{"compound": "CdTe (F-43m) with Al on 6.25% of the Cd sites (9.0×10²⁰ cm⁻³)", "system": "periodic array of neutral dopants, at the undoped r2SCAN+rVV10 lattice, no spin-orbit coupling", "method": "r2SCAN", "remark": "not checked against measurements", "doped-to-undoped band velocity ratio at the Fermi surface, corrected for supercell band folding": 0.98, "spectral weight of the band crossing E_F after unfolding [%]": 91, "Al-projected weight of the band at E_F [%]": 6.4, "host band weight on the substitution site before doping (at the Fermi surface) [%]": 3.4}